Simulation summary

Crystal & Space group & expt. & Method & Remark & net spin moment [μB per atom] \\
\hline
Ti5GeSb2 & I4/mcm & - & DFT (r2SCAN) & - & 0.0 \\
Ru7 W1 & P-6m2 & - & DFT (r2SCAN) & - & 0.0 \\
Ge1 Nd4 Te3 & I4/mmm & - & DFT (r2SCAN) & 4f moments left out & 0.0 \\
CaFe3Al9 & C2/m & - & DFT (r2SCAN) & - & 0.4 \\
Bi2 O9 Si3 & P63/m & - & DFT (r2SCAN) & - & 0.0 \\
Ge1 Mo1 Si1 & I4mm & - & DFT (r2SCAN) & - & 0.0 \\
C1 Ho1 Ru3 & Pm-3m & - & DFT (r2SCAN) & 4f moments left out & 0.0 \\
rutile-type chromium dioxide & - & saturation moment per atom 0.67 μB (rutile, magnetization) & r2SCAN+U & - & 0.7 \\